[PBEsol] ZrO2 (polar orthorhombic Pca2₁) doped with Ba on 3.12% of the cation sublattice and charge-balanced by vacancies on 1.56% of O sites, (001) film, +2% biaxial strain, Zr31BaO63 SQS cell, single domain, axis 1 = long axis, axis 3 ∥ P (fluorite reference) (remark: not checked against measurements): effective piezoelectric coefficient d33,f of a clamped film along the film normal = -6.76 pm/V
[PBEsol] wurtzite-type Al0.67Sc0.33N with yttrium substituted on 16.7% of the cation sites, (0001) film, +2% epitaxial strain, one Al24Sc16Y8N48 SQS supercell, single-domain state (remark: the same calculation in r2SCAN+rVV10 missed its lab check): effective piezoelectric coefficient d33,f of a clamped film along the film normal = 31.79 pm/V